Computed values

Compound & Space group & Method & Formation energy [eV atom⁻¹] \\
\hline
Eu₂O₆SbSc & Fm3̄m, #225 & r²SCAN & -2.89 \\
Ga₂NbV₂ & P4/mbm, #127 & r²SCAN & -0.25 \\
Am2Sn2O7 & Fd-3m & r²SCAN & -2.58 \\
In₅Mg & P6̄m2, #187 & r²SCAN & -0.01 \\